DFT results

When YPdGa5 in P4/mmm is calculated with r²SCAN, the bulk modulus is 86 GPa. When MgCu2-type ScAl2 is calculated with r²SCAN, the bulk modulus is 95 GPa. When CaLa2Ni6 in P-3m1 is calculated with r²SCAN, the bulk modulus is 106 GPa. When BaMg4Ge2 in Cmmm is calculated with PBEsol, the bulk modulus is 45 GPa. When AuSi in Pnma is calculated with r²SCAN, the bulk modulus is 98 GPa. We ran r²SCAN on BiNi2ScO6 in R3 and found that its bulk modulus is 172 GPa. When kesterite Cu2BeSnS4 is calculated with r²SCAN+rVV10, the bulk modulus is 86 GPa. When Ce4Rh12Si in Im-3m is calculated with r²SCAN, the bulk modulus is 184 GPa. We ran r²SCAN on ZrIr2 in Fd-3m and found that its bulk modulus is 266 GPa. We ran r²SCAN+rVV10 on Y6In2O in Fm-3m and found that its bulk modulus is 66 GPa. When LuMn6Al6 in Imm2 is calculated with r²SCAN, the bulk modulus is 91 GPa. When Tm3HfN4 in Cmmm is calculated with r²SCAN, the bulk modulus is 213 GPa.